r2SCAN+rVV10 predicts that a neutral selenium vacancy (next to 1 Hf and 2 Zr) in Hf3ZrS4Se4 (space group P2/m) (24-atom cell, from the pure elements) (remark: doubtful: it includes the strain energy of another functional's geometry) has a formation enthalpy of 3.79 eV. HSE06 predicts that Cs3K3TeS2Se3 (space group R3) has a ΔH_f of -1.02 eV atom⁻¹. r2SCAN gives a neutral Si vacancy (site 3 of 4) in Sn2GeSi2 (space group P1) (30-atom cell, from the pure elements) (remark: doubtful) a formation enthalpy of 2.60 eV. r2SCAN predicts that a neutral Na vacancy in Na2Li2HfO4 (space group C2/m) (27-atom cell) has an average nearest-neighbor outward relaxation at the defect site of 0.070 Å and a maximum host-atom displacement Δr_max of 0.106 Å. PET-MAD-S 1.6 (machine-learned potential) predicts that the (001) facet of CaMg4Au2 (space group P42/mnm) (8.9 Å film) has a γ_surf of 0.94 J/m². r2SCAN+SOC predicts that La2AsSe (space group P4/mmm) has an electronic density of states near the Fermi level (within about 0.4 eV) of 0.380 states/eV per atom. HSE06 gives CsO4I (space group I41/amd) a CBM effective mass of 0.66 mₑ. PBEsol gives La2Rh5B4 (space group Fmmm) an electronic density of states near the Fermi level (within about 0.4 eV) of 0.345 states/eV per atom.